Computed values

r²SCAN run on Ga2Al3O8 (space group C2/m) finished: formation energy = -2.62 eV/atom
r²SCAN run on Fe4Co5 (space group I4/mmm) finished: formation energy = -0.20 eV/atom
r2SCAN+rVV10 run on CrB-type VB finished: shear modulus = 251 GPa, Young's modulus = 584 GPa
HSE run on Bi8NiGe7Se20 (space group P3m1) finished: computed band gap = 0.93 eV
r²SCAN run on Mg2IrCu3 (space group R-3m) finished: mean linear thermal expansion at 300 K in the full quasi-harmonic approximation by r2SCAN = 12.8 10⁻⁶/K, share of the positive part of the expansion at 300 K that modes with a negative Grüneisen parameter cancel, by r2SCAN = 2 %
r²SCAN run on Sc4As3Te(010) slab (space group Cmmm) (remark: on the ScAs side of (010), N next to Sc, H to As and Sc) finished: barrier to splitting adsorbed NH3 in r2SCAN = 1.48 eV, barrier to splitting gaseous NH3 in r2SCAN = 0.36 eV, energy of NH3's fragments side by side in r2SCAN = 0.32 eV, transition-state energy for splitting NH3 in r2SCAN = 0.359 eV
r²SCAN run on NaAu31S16 (space group R-3m), (01-12) surface (remark: may be polar) finished: surface energy = 0.73 J/m2
r²SCAN run on Ti16NiSi31 (space group C2) finished: density = 4.20 g/cm³, energy above competing phases = 70 meV/atom, cohesive energy = 5.17 eV/atom, states at Fermi level = 0.41 per eV per atom
the study of a defect in DD-RSH-CAM (with r2SCAN's lattice and size correction) run on Ba6ZrO8 (space group Fm-3m), Sr(i) defect finished: defect's deepest level by DD-RSH-CAM, from the nearer band edge = 0.84 eV
r²SCAN run on Y3Fe5Al19 (space group Cmcm), elements: metals finished: energy of the cheapest swap of two unlike atoms = 0.62 eV
r2SCAN+rVV10 run on Rb4HfSe4 (space group P42/nmc) finished: net magnetic moment = 0.00 μB/atom
r2SCANh run on HgZn7In16O32 (space group P-43m) finished: computed band gap = 2.58 eV
r²SCAN run on InAlSb2 (space group P-4m2) finished: bulk modulus = 50 GPa
r2SCAN, against HSE06's band edges run on wolframite-type MgMoO4, Fe(i) defect finished: defect's donor level, below the conduction-band bottom = 0.52 eV, defect's deepest level, from the nearer band edge = 1.69 eV
r2SCAN+rVV10 run on β′-LiZr2(PO4)3 (remark: with most of the surface rearranged) finished: elongation of the equilibrium shape = 1.02, flatness of the equilibrium shape = 1.322, share of the equilibrium shape on its main form of face = 30 %, mean surface energy of the equilibrium shape = 1.12 J/m², formation energy of a 5 nm particle = -2.846 eV per atom, sphericity of the equilibrium shape = 0.90
optB86b-vdW run on ilmenite AgSbO3 (space group R-3) finished: density = 6.60 g/cm³, energy above competing phases = 10 meV/atom, states at Fermi level = 0.02 per eV per atom